Simulation summary

compound, space group, experiment, method, calculated minimum direct band gap [eV]
4H-zinc sulfide, "P6₃mc, #186", band gap 3.85 eV (4H), HSE06@PBE, 3.184